{"formula": "Ba3InRh2O9", "sg": "P6_3/mmc", "xc": "DFT (r2SCAN)", "conduction-band effective mass [mₑ]": 5.10}
{"formula": "Li(XeF2)3(AsF6)", "sg": "P2_1", "xc": "r2SCAN+rVV10", "conduction-band effective mass [mₑ]": 3.30}